{"formula": "SnIrS", "sg": "P21/c", "xc": "r2SCAN", "C44 [GPa]": 71.8, "C55 [GPa]": 58.1, "C66 [GPa]": 85.4, "C15 [GPa]": -1.8, "C25 [GPa]": -15.9, "C35 [GPa]": -26.5}
{"formula": "Ru-Pd-Al compound Ru3PdAl4", "sg": "Pmmm", "xc": "r2SCAN", "C11 [GPa]": 345, "C12 [GPa]": 141, "C13 [GPa]": 134, "C22 [GPa]": 366, "C23 [GPa]": 130, "C33 [GPa]": 360}